Computed values

formula & symmetry & system & functional & remark & result & experiment \\
\hline
AgIn₂PSe₂ & I4̄m2, No. 119 & - & hybrid DFT (HSE06) & - & cell volume per atom 27.4 Å3/atom & - \\
VPt₄ & I4/m, No. 87 & - & DFT (r2SCAN) & - & cell volume per atom 14.8 Å3/atom & - \\
RbZn₄P₃ & R3̄m, No. 166 & - & DFT (PBEsol) & - & calculated electronic band gap 0.26 eV & - \\
AgInCl₃Br & P1, No. 1 & - & DFT (PBEsol) & without LO-TO splitting & maximum zone-center phonon frequency (no LO-TO splitting) 307 cm-1 & - \\
ZrCuSn & P6₃mc, No. 186 & +0.5% isotropic strain within the (0001) plane & PET-OMAD-S (machine-learned potential) & - & cell volume per atom 18.4 Å3/atom & - \\
Ba₂Ag₂Bi₂SeS₅ & Pm, No. 6 & - & DFT (PBEsol) & - & formation enthalpy -0.93 eV per atom & - \\
WV2S5Te & Cm & - & rVV10 & - & formation enthalpy -0.81 eV per atom & - \\
GeSn₂S₅Se & P3m1, No. 156 & - & r2SCAN+D3(BJ) & - & cell volume per atom 22.5 Å3/atom & - \\
cesium hexafluoroosmate(V) (CsOsF₆) & R3̄, No. 148 & +1.5% strain applied along the [11̄00] axis & PET-OMat-S (machine-learned potential) & without LO-TO splitting & maximum zone-center phonon frequency (no LO-TO splitting) 627 cm-1 & - \\
Pt₃SiGe & Cmcm, No. 63 & - & PET-OMat-S (machine-learned potential) & - & isotropic shear modulus μ (Hill approximation) 53.48 GPa; Young's modulus (Voigt–Reuss–Hill average) 145.8 GPa; highest Γ-point phonon frequency of the simulation cell 357.6 cm-1; enthalpy of mixing ΔH_mix from the Cmcm end members Pt₃Ge₂ and Pt₃Si₂ -13.52 meV per atom; VRH Poisson's ratio 0.363; polycrystalline P-wave velocity 4.167 km/s & - \\
V₄Ga₂CN & P3̄m1, No. 164 & - & DFT (r2SCAN) & - & intrinsic resistivity at 300 K 23.9 μΩ-cm & - \\
CaPdN & P4₂/mmc, No. 131 & - & hybrid DFT (HSE06) & - & formation enthalpy -0.49 eV per atom & - \\
Cd4SiGeO8 & F-43m & - & DFT (LDA) & - & average electron effective mass 0.22 mₑ & - \\
CuGaSeTe & I2₁2₁2₁, No. 24 & +2.4% isotropic strain within the (100) plane & DFT (r2SCAN) & without LO-TO splitting & maximum zone-center phonon frequency (no LO-TO splitting) 216 cm-1 & - \\
Pd₂CdCu₃ & P4/mmm, No. 123 & - & r2SCAN+SOC & - & formation enthalpy -0.10 eV per atom & - \\
V₂AuC & R3m, No. 160 & - & DFT (r2SCAN) & - & formation enthalpy -0.45 eV per atom & - \\
SrNiRuSi2 & F222 & - & DFT (r2SCAN) & - & unit-cell parameter a 5.681 angstrom; lattice constant b 5.682 angstrom; unit-cell parameter c 10.85 angstrom; mass per unit volume 5.757 g/cm3; average nearest-neighbor distance 2.512 angstrom; average bond length from Si to its 4 closest atoms 2.334 angstrom & - \\
CaLaNO & R3m, No. 160 & - & mBJ & - & average electron effective mass 0.81 mₑ & - \\
Rb₂TlInTe₂ & Pm, No. 6 & - & DFT (PBEsol) & - & transverse acoustic velocity vT in polycrystalline form 1.093 km/s; θD^el 106.1 K & - \\
BaRh₂GeAs & I4mm, No. 107 & -1.5% isotropic strain within the (001) plane & DFT (r2SCAN) & - & lowest zone-center optical phonon frequency (negative if imaginary) 80.15 cm-1 & - \\
lithium indium telluride (LiInTe₂) & P3̄m1, No. 164 & -0.75% strain applied along the [112̄0] axis & hybrid DFT (HSE06) & - & calculated lowest direct bandgap 1.484 eV; E_strained − E_unstrained 0.260 meV per atom; longitudinal stress in uniaxial tension (+) or compression (−) -0.416 GPa & unstrained LiInTe2 (tetragonal, I-42d): band gap = 1.5 eV (direct) \\
Ru3Al2Si & P4/mmm & on the lattice of Co3Al2Si & HSE12 & - & calculated electronic band gap 0.00 eV & - \\
ScRuGa & Cmcm, No. 63 & - & WC & - & DOS within ~0.2 eV of EF 0.356 states/eV per atom & - \\
Na2AlGaS3Te & P1 & - & DFT (LDA) & - & average electron effective mass 0.25 mₑ & - \\
anatase titanium dioxide & I4₁/amd, No. 141 & +0.8% strain applied along the [001] axis & Buckingham (force field) & - & lowest zone-center optical phonon frequency (negative if imaginary) 224.2 cm-1 & - \\
LaRuIrGa₂ & I4̄m2, No. 119 & - & hybrid DFT (HSE06) & without LO-TO splitting & maximum zone-center phonon frequency (no LO-TO splitting) 266 cm-1 & - \\
CsAuS₂ & P4/mbm, No. 127 & - & DFT (PBEsol) & - & K0 26 GPa & - \\
ordered ZnSe₀.₅S₀.₅ & Cm, No. 8 & - & EV93 & - & direction-averaged optical dielectric constant 5.747; mean long-wavelength refractive index 2.397 & - \\
rutile iridium oxide & - & applied [100]–[001] shear of +1.12% & DFT (r2SCAN) & - & average nearest-neighbor distance 1.959 angstrom; minimum first-shell distance around O 1.959 angstrom; maximum distance from O to its first-shell neighbors 1.996 angstrom & - \\
RuB2 & Pmmn & +1% biaxial strain in the (100) plane & DFT (PBEsol) & - & DOS within ~0.2 eV of EF 0.206 states/eV per atom; E_strained − E_unstrained 3.677 meV per atom; mean in-plane stress σ∥ (positive = tensile) 6.735 GPa & - \\
AgCd₂GaO₄ & Pmn2₁, No. 31 & - & DFT (r2SCAN) & - & lowest zone-center optical phonon frequency (negative if imaginary) 40.91 cm-1 & - \\
Pt₃Au₂Cu & P3̄m1, No. 164 & - & MACE-MPA-0 (machine-learned potential) & - & formation enthalpy -0.03 eV per atom & - \\